GGA-PBEsol predicts that CrTiHf4 in Amm2 has a density of states within about 0.2 eV of the Fermi level of 1.280 states/eV per atom.
r²SCAN gives RuNiLaGe2 in P4/nmm (keeping the LaNiRuSn2 lattice) a density of states within about 0.2 eV of the Fermi level of 0.530 states/eV per atom.